First-principles data

Q: What does DFT-PBEsol give for VPd5 (Cmmm) (remark: the magnetic order is undecided)?
A: The magnetization M is 0.10 Bohr magnetons per atom.

Task: estimate the DFT-r2SCAN result for MnFe5Pt2 (P-4m2).
Answer: magnetization M 2.37 Bohr magnetons per atom